Computed values

* Pr4Mn3GeO12 (P-1): r2SCAN+U cell volume per atom 12.1 Å³ per atom